Calculated properties

- rhombohedral gallium(III) phosphide in R3̄m, (0001) biaxial strain, ε = -0.75%: DFT-r2SCAN E(ε) − E(0) 1.484 meV per atom, average in-plane stress (σ_xx + σ_yy)/2 (tensile > 0) -1.516 GPa